First-principles data

Compound  Symmetry  Case  Theory  Remark  Magnetic moment per atom [μB per atom]
Ti2Co3Pt3  R-3m  -  DFT (r2SCAN)  doubtful  0.34
Pd7Ni5  C2/m  (100) surface, 5.4 Å film  SOGGA  -  0.52
MnFe6Al5  -  slab model of the (010) surface, thickness ≈ 12 Å, indexed as {110} in the underlying cubic cell, Sn substituted for the outermost Al  DFT (r2SCAN)  -  1.11
Ag2FeCuAs2O8  P-4  -  DFT (r2SCAN)  -  0.36